{"formula": "the aqueous cleavage of the Zr-N bond of Zr(OH)3-NHZr(OH)3 (a cluster model of the oxidised surface of a nitride of Zr) by HF2⁻", "case": "3 further explicit waters, etchant at 1 mol/L, a path on which the metal first binds the new group", "xc": "r2SCAN-D4/SMD//B3LYP-D4", "remark": "this method missed its lab check; the metal has fewer neighbors than in many solids, so may react far more easily than its film; the metal may hold too few waters; ωB97M-V's barriers on metals are below measured ones; forms with a further bridge, which can be much lower, were left out", "maximum Gibbs energy rise from the reactants or any minimum to a later transition state at 25 °C [kJ/mol]": 61.4, "log10 of the Eyring rate constant per bond (s⁻¹) at 25 °C and 1 M etchant": 2.0}
{"formula": "O/GaAs(110) with 26.6 O atoms nm⁻² adsorbed on the originally clean surface", "case": "reaction H2O(g) → O(surface) + H2(g), 1.35 nm² cell", "xc": "r2SCAN+rVV10", "remark": "this method missed its lab check on metals; a rebuilt layer, which a real surface needn't reach", "mean energy of reaction for building up this coverage from zero [eV]": 0.03}
{"formula": "outward diffusion of B at the Al/Co-terminated CoAl(110) surface", "case": "1.5 B atoms/nm², from its most stable site up to 2.15 Å deep to that on the surface", "xc": "RPBE on rescaled rev-vdW-DF2 geometries", "remark": "not checked against measurements; run without spin, though it may be magnetic; a host atom moved far off its site", "E_a (overall, without ZPE) [eV]": 0.92}
{"formula": "SiGe", "sg": "F-43m", "case": "recoiling Si atom, bonded to 4 Ge, 144-atom cell at 0 K, kicked along [-1 0.15 0.55], 46° from pointing at a bonded neighbour, on a line that passes 1.1 Å from the Ge atom 4.5 Å ahead, one trajectory after a recoil of 61.6 eV", "xc": "r2SCAN molecular dynamics", "remark": "may depend on the cell's size, as an interstitial ended nearer an image of its vacancy", "number of surviving Ge vacancies": 1, "number of surviving Si vacancies": 0.00, "number of surviving interstitials, off-site atoms and antisites": 3, "number of atoms that replaced another atom of the same element": 1, "final PKA displacement [angstrom]": 0.4}
{"formula": "hydroxylated (101) face of α-cristobalite SiO2 with 4.9 OH nm⁻² present as single silanols", "case": "band of the bend of OH bonded to Si (mixed with the Si-O stretch of OH bonded to Si; motion of the slab's own bonds; the higher in wavenumber of 2 such; one mode per cell) at the reacting site after the step Hf-O-H* + TiCl4 → Hf-O-TiCl3* + HCl (earlier: HfCl4 binds at O-H and loses Cl as HCl, then H2O replaces the grafted group's Cl with OH, releasing HCl (three times)), 1.6 nm² cell", "xc": "r2SCAN+rVV10", "remark": "such values missed their lab check in r2SCAN+rVV10; the product may have lower forms", "harmonic vibrational frequency [1/cm]": 959}
{"formula": "hexagonal MoC", "sg": "P-6m2, no. 187", "case": "Ga diffusing by the vacancy mechanism, on C's site, paired with a vacancy of C", "xc": "optB86b-vdW on r2SCAN geometries", "remark": "the same calculation in r2SCAN missed its lab check", "activation energy of diffusion at a fixed vacancy concentration [eV]": 1.93}
{"formula": "gallium zinc oxide (amorphous, 1 Ga per 2 Zn)", "case": "Zn atom (with a share of the trapped electrons; neighbours O at 2.01, 2.04 and 2.08 Å; nearest metal Zn at 2.50 Å; 1.87 Å from the defect) at an O vacancy with one H 3.9 Å away (charge -1; as H on metal; the missing O was bonded to 4 Zn; the metals nearest to the vacant site are Zn at 1.6 Å, Zn at 1.8 Å, Zn at 1.9 Å, Zn at 2.1 Å and Zn at 2.9 Å)", "xc": "r²SCAN", "remark": "such values missed their lab check; a learned potential made the glass; it may ionize in a larger cell; metals trap two of the electrons, and in HSE06 such forms are almost never as stable as charge +1", "nuclear quadrupole coupling constant C_Q of ⁶⁷Zn [MHz]": -16.5, "η (EFG)": 0.87}
{"formula": "hydroxylated (111)-oriented slab of bixbyite In2O3 with 3.4 bridged OH groups per nm²", "case": "Cl atom (bonded to 2 In of the surface) of reacted SiMe3Cl (split into C3H9Si (on O) and Cl (on In)), coverage 0.56 per nm²", "xc": "r2SCAN ΔSCF on r2SCAN+rVV10 geometries", "remark": "not checked against measurements; other products may be lower", "shift in chlorine 2p3/2 binding energy from that of chlorine bonded to silicon in trimethylchlorosilane (TMCS) vapor [eV]": -2.96, "initial-state part of the Cl 2p3/2 shift (relative to Cl bonded to Si in gaseous SiMe3Cl) [eV]": -1.09, "final-state (screening) part of the Cl 2p3/2 shift (relative to Cl bonded to Si in gaseous SiMe3Cl) [eV]": -1.87}
{"formula": "inward transport of atomic chlorine at the silicon-terminated (112) facet of MoSi2 in its tetragonal form", "case": "1.2 Cl atoms/nm², from its most stable site on the surface to that up to 2.15 Å deep", "xc": "rev-vdW-DF2 + harmonic transition-state theory", "remark": "not checked against measurements; a lower route may have been missed; rough, as the saddle is mainly a motion of other atoms; the saddle leads to a state with a displaced host atom", "lg(k/s⁻¹) at 200 °C": -75.7, "lg(k/s⁻¹) at 300 °C": -60.5, "lg(k/s⁻¹) at 400 °C": -49.8}
{"formula": "gaseous SiHClFSiF3", "xc": "ωB97X-D3(BJ)", "dipole moment μ [D]": 1.42}
{"formula": "gallium zinc oxide (amorphous, 1 Ga per 5 Zn)", "case": "O atom (bonded to 1 Ga and 3 Zn; 3.33 Å from the defect) at interstitial H (charge +1; as a hydroxyl; nearest metals Ga at 2.5 Å, Zn at 2.6 Å, Zn at 2.9 Å, Zn at 2.9 Å and Zn at 3.0 Å)", "xc": "r²SCAN", "remark": "such values missed their lab check; a learned potential made the glass", "¹⁷O quadrupolar coupling constant C_Q [MHz]": 2.61, "η (EFG)": 0.88}
{"formula": "gaseous CrO2(NEtMe)2", "case": "name: bis(ethylmethylamido)dioxochromium", "xc": "G0W0@ωB97X-D3(BJ)//ωB97X-D3(BJ)", "remark": "not checked against measurements", "BE of occupied level 19 (levels counted from the highest, degeneracies grouped) [eV]": 19.6, "BE of occupied level 20 (levels counted from the highest, degeneracies grouped) [eV]": 21.9, "BE of occupied level 21 (levels counted from the highest, degeneracies grouped) [eV]": 24.1, "BE of occupied level 22 (levels counted from the highest, degeneracies grouped) [eV]": 27.3, "BE of occupied level 23 (levels counted from the highest, degeneracies grouped) [eV]": 27.5, "BE of occupied level 24 (levels counted from the highest, degeneracies grouped) [eV]": 27.6}
{"formula": "Al8SbAs7", "sg": "F-43m", "case": "interstitial Mn, an ordered alloy", "xc": "r2SCAN with HSE06 band edges", "remark": "a lower state may be missing", "maximum stable charge state [e]": 2, "lowest stable charge state [e]": 0.00}
{"formula": "CdSe", "sg": "F-43m", "case": "in shear on (111) along [11-2], other stresses relaxed", "xc": "r²SCAN", "minimum Cd–Se distance at maximum stress among atoms that are neighbors in the unstrained crystal [angstrom]": 2.65, "length of the longest original Cd–Se bond at the stress maximum [angstrom]": 2.72}
{"formula": "a-HfO2/a-InGaZn4O7 stack", "case": "O atom (bonded to 3 Zn at 1.97 to 2.00 Å and 1 In at 2.27 Å; 4.6 Å from the defect's centre; 3.3 Å into the amorphous InGaZn4O7 from the interface) at an O vacancy with added N (charge +1; 0.2 Å into the amorphous HfO2 from the interface) in a stack", "xc": "HSE06 ΔSCF", "remark": "atoms' shifts narrowly missed their lab check; one small model of the interface", "core-level shift (CLS) of O 1s from its mean binding energy inside the pristine (defect-free) amorphous InGaZn4O7 [eV]": -0.14}
{"formula": "Ru(tmm)(CO)2 adsorbed on Al/Ru-terminated RuAl(110)", "case": "tmm: trimethylenemethane", "xc": "rev-vdW-DF2", "minimum adsorbate–surface Ru–Al distance [angstrom]": 2.51, "shortest bond from adsorbate Ru to surface Ru [angstrom]": 2.74, "minimum adsorbate–surface C–Ru distance [angstrom]": 2.08, "minimum adsorbate–surface C–Al distance [angstrom]": 2.30, "minimum adsorbate–surface O–Ru distance [angstrom]": 2.31, "longest Ru-C bond length in the adsorbate [angstrom]": 2.09}
{"formula": "cubic ZnS", "sg": "F-43m, no. 216", "case": "substitutional N on the S site at the Zn-core 30° Shockley partial, Burgers vector 1/6⟨112⟩, line along ⟨110⟩, glide plane (111), core structure: glide set, unreconstructed, one defect per 15.2 Å of line", "xc": "HSE06 on r2SCAN geometries", "remark": "the same calculation in r2SCAN missed its lab check in Si; includes the potential of a charged line, which depends on the cell", "binding energy to the dislocation (positive = attractive) at a Fermi level 1.05 eV above the VBM [eV]": 0.89, "binding energy to the dislocation (positive = attractive) at a Fermi level 2.42 eV above the VBM [eV]": 0.89}
{"formula": "rhombohedral Pb2ZrTiO6", "sg": "R3m, no. 160", "case": "Be substituting for Zr", "xc": "DD-RSH-CAM", "distance between Be and its nearest neighbor O in the 0 charge state [angstrom]": 1.54, "off-center distance of the Be dopant, charge state 0 [angstrom]": 1.09, "distance between Be and its nearest neighbor O in the -2 charge state [angstrom]": 1.55, "off-center distance of the Be dopant, charge state -2 [angstrom]": 0.97}
{"formula": "monoclinic (P21/c) ZrO2 with Ba on 6.25% of the cation sites and Ta on 12.5% of the cation sites", "case": "stress-free, one quasi-random Zr26Ta4Ba2O64 cell", "xc": "r²SCAN", "remark": "not checked against measurements", "relative energy with respect to the ferroelectric Pca2_1 phase [meV per formula unit]": -55.2}
{"formula": "a-InGaZnO4 surface at a coverage of 6.9 OH/nm²", "case": "band of the O-H stretch of OH bonded to Ga and In (one mode per cell) at the reacting site before the step O-H* + TiCl4 → O-TiCl3* + HCl, 1.2 nm² cell", "xc": "rev-vdW-DF2", "remark": "one small patch, and a learned potential made the glass", "average length of the stretching bonds [angstrom]": 0.975}
{"formula": "hydroxylated (0001) surface of α-Al2O3 with a bridging OH coverage of 15.3 per nm²", "case": "ordered monolayer of the silanetriol C11H27NO3Si (O-H* + R-Si(OH)3 → O-Si(OH)2R* + H2O, R = 11-aminoundecyl)", "xc": "r2SCAN+rVV10 on rev-vdW-DF2 geometries", "remark": "not checked against measurements; the silanes aren't cross-linked; a small difference, which magnifies errors", "reaction energy ΔE_r per molecule inserted into the monolayer (from 3.41 to 5.11 molecules/nm², negative if downhill) [eV]": -0.1}
{"formula": "monoclinic HfO2", "sg": "P2_1/c, no. 14", "case": "vacancy–W defect pair (V_Hf–W_Hf), net spin 2 μB at charge +2 and 1 μB at charge +1", "xc": "HSE06 + one-dimensional multiphonon theory", "remark": "the same atoms are lower as another defect; the pair isn't bound at some charges; the host also self-traps holes; from an extrapolated curve; such values missed their lab check badly, and real capture can be far faster", "σ_p (direct multiphonon, 300 K, q = +1) [cm²]": 2.2e-18, "σ_p (direct multiphonon, 150 K, q = +1) [cm²]": 1.7e-19, "σ_p (direct multiphonon, 450 K, q = +1) [cm²]": 7.2e-18, "direct multiphonon hole capture coefficient at room temperature for the defect in charge state +1 [cm³/s]": 1.4e-11, "E_a(σ_p) near 300 K, q = +1 before capture [eV]": 0.08}
{"formula": "HfZrO4", "sg": "Pc, no. 7", "case": "N–Ga defect pair (N_O–Ga_Hf), polar orthorhombic phase, Hf and Zr in alternate (001) planes, charge +1, spin 1/2, on the O site with 2 Hf and 1 Zr at a mean 2.11 Å, about C1 symmetry, nucleus: Ga with 4 O at 1.86 to 2.15 Å and 1 N at 1.92 Å, part of the defect, 1.92 Å from the atom with the most spin", "xc": "r2SCAN on HSE06 geometries", "remark": "the isotropic part lacks core polarization; in a test radical the isotropic part was over 25% off the all-electron value", "isotropic hyperfine parameter a(⁶⁹Ga) [MHz]": -174, "anisotropic part (A∥ − a_iso)/2 of the ⁶⁹Ga hyperfine interaction [MHz]": 3.23}
{"formula": "interstitial Ir in low-density vitreous SiO2", "case": "charge 0, mean over cells' lowest sites", "xc": "PBEsol on r2SCAN geometries", "remark": "not checked against measurements; the glass is a bond-switching model", "heat of solution relative to bulk Ir [eV]": 4.97, "E_sol (ref. free Ir atom) [eV]": -3.41}
{"formula": "wurtzite GaN", "sg": "P63mc", "case": "interstitial Na, charge +1", "xc": "GGA-PBEsol", "on-site spring constant k_min of sodium in the most compliant direction [eV/Å²]": 11.6, "intermediate principal value of the onsite force-constant tensor Φ_ii of the sodium atom [eV/Å²]": 17.1, "Na self-force constant along the stiffest principal axis [eV/Å²]": 17.1}
{"formula": "Ru", "sg": "P63/mmc", "case": "Ni-O pair (Ni on Ru's site and interstitial O), 96-site supercell, 2.83 Å apart, sharing 3 host neighbours, O beside 4 Ru", "xc": "RPBE on rescaled r2SCAN geometries", "remark": "not checked against measurements; may not be converged with the k-mesh", "binding energy of the complex (positive if association is favoured) [eV]": 0.004}
{"formula": "Ge", "sg": "Fd-3m", "case": "As on Ge's site at the perfect screw dislocation, Burgers vector 1/2⟨110⟩, line along ⟨110⟩, core structure: glide set, reconstructed with a double period, one defect per 16.1 Å of line", "xc": "r²SCAN", "remark": "this method missed its lab check in Si; the clean core has a lower form, which was corrected for", "segregation energy to the dislocation for charge state +1, sign chosen so that positive means attraction [eV]": 0.14}
{"formula": "cubic AlAs", "sg": "F-43m, no. 216", "case": "in tension along [210], other stresses relaxed", "xc": "r²SCAN", "minimum Al–As distance at maximum stress among atoms that are neighbors in the unstrained crystal [angstrom]": 2.45, "length of the longest original Al–As bond at the stress maximum [angstrom]": 2.74}
{"formula": "reaction Ni(dmap)2* → Ni(dmap)* + dmap* on Ni/Si-terminated NiSi(111) precovered with 3.9 CH3 per nm²", "case": "1.54 nm² cell, dmap: 1-dimethylamino-2-propoxide", "xc": "optB88-vdW//rev-vdW-DF2", "remark": "the same calculation in rev-vdW-DF2 missed its lab check on clean surfaces' barriers; the barrier may be far too high, as the path may not begin at the reactant's lowest pose; the saddle has no imaginary mode on a rigid slab; the layer rearranges into a higher form than its reference, and a lower one may exist; the clean surface was searched harder than the layer; DFT didn't follow the whole path", "coverage-induced shift of the transition-state energy from its clean-surface value, both relative to the gas phase [eV]": 3.79}
{"formula": "reaction Ir(CH2CHCHCH2)(Cp)* → Ir(cyclo[CCHCHCHCH])(CH2CHCHCH2)* + H* on Ir(211) precovered with 7.7 CO per nm²", "case": "1.82 nm² cell", "xc": "optB88-vdW//rev-vdW-DF2", "remark": "the same calculation in rev-vdW-DF2 missed its lab check on clean surfaces' barriers", "activation energy from the adsorbed reactant [eV]": 1.18, "transition-state energy referenced to the vapor-phase reactant [eV]": -1.77, "coverage-induced shift of the transition-state energy from its clean-surface value, both relative to the gas phase [eV]": 2.17}
{"formula": "rhombohedral BaTiO3", "sg": "R3m, no. 160", "case": "Sc substituting for Ti, with the pure elements as reservoirs", "xc": "rev-vdW-DF2 with HSE06 band edges", "remark": "not checked against measurements", "ΔH_f (E_F = E_VBM + E_g/2) [eV]": 0.19, "preferred defect charge q with the electron chemical potential at mid-gap [e]": -1}
{"formula": "indium gallium oxide (amorphous, 1 In per 5 Ga)", "case": "Ga atom (neighbours O at 1.83, 1.83 and 1.84 Å; H at 1.67 Å; nearest metal Ga at 2.98 Å; 1.67 Å from the defect) at an O vacancy holding one H (charge +1; as H on metal; the missing O was bonded to 3 Ga; nearest metals Ga at 1.9 Å, Ga at 2.2 Å, Ga at 2.5 Å, Ga at 3.4 Å and Ga at 3.4 Å)", "xc": "HSE06 ΔSCF on r2SCAN geometries", "remark": "not checked against measurements; a learned potential made the glass; includes a lasting rearrangement of the glass; without the cell's charged background, about 0.2 eV higher per unit of positive charge", "Ga 2p core-level binding energy shift relative to the Ga average in the defect-free film [eV]": -0.01}